{"formula": "glassy Ge–Sb–Se (37 at.% Ge, 19 at.% Sb and 44 at.% Se)", "xc": "r2SCAN", "remark": "a learned potential made the glass", "static dielectric constant": 23.891}
{"formula": "glassy B₀.₆₅Si₀.₃₅Ox", "xc": "r2SCAN", "remark": "a learned potential made the glass", "static dielectric constant": 3.405}
{"formula": "glassy Zn₀.₄Ta₀.₃₁Ti₀.₂₉Ox", "xc": "r2SCAN", "remark": "a learned potential made the glass", "static dielectric constant": 20.691}
{"formula": "glassy Si–Se (13 at.% Si and 87 at.% Se)", "xc": "r2SCAN", "remark": "a learned potential made the glass", "static dielectric constant": 7.149}
{"formula": "glassy Si-Y-O-N (cation ratio Si:Y = 78:22, N/(N+O) = 0.33)", "xc": "r2SCAN", "remark": "a learned potential made the glass", "static dielectric constant": 9.204}
{"formula": "amorphous Ge27Te38S35", "xc": "r2SCAN", "remark": "a learned potential made the glass", "static dielectric constant": 14.554}
{"formula": "glassy Si-Y-O-N (cation ratio Si:Y = 72:28, N/(N+O) = 0.67)", "xc": "r2SCAN", "remark": "a learned potential made the glass", "static dielectric constant": 11.601}
{"formula": "glassy lanthanum aluminum oxide (Al/(La+Al) = 0.46)", "xc": "r2SCAN", "remark": "a learned potential made the glass", "static dielectric constant": 17.984}
{"formula": "glassy Si₀.₆₂Li₀.₂P₀.₁₃Mg₀.₀₅Ox", "xc": "r2SCAN", "remark": "a learned potential made the glass", "static dielectric constant": 5.016}
{"formula": "glassy Al₀.₅₅La₀.₃₂Si₀.₁₃Ox", "xc": "r2SCAN", "remark": "a learned potential made the glass", "static dielectric constant": 14.221}
{"formula": "amorphous Ti88Hf12 oxide", "xc": "r2SCAN", "remark": "a learned potential made the glass", "static dielectric constant": 29.081}
{"formula": "glassy AlTaOx (Al:Ta = 78:22)", "xc": "r2SCAN", "remark": "a learned potential made the glass", "static dielectric constant": 10.829}
{"formula": "amorphous B64Ca36 oxide", "xc": "r2SCAN", "remark": "a learned potential made the glass", "static dielectric constant": 7.819}
{"formula": "amorphous Ge21Te45S34", "xc": "r2SCAN", "remark": "a learned potential made the glass", "static dielectric constant": 18.214}
{"formula": "glassy Al₀.₅₈Si₀.₄₂Ox", "xc": "r2SCAN", "remark": "a learned potential made the glass", "static dielectric constant": 6.478}
{"formula": "glassy silicon germanium oxide (Ge/(Si+Ge) = 0.3)", "xc": "r2SCAN", "remark": "a learned potential made the glass", "static dielectric constant": 4.356}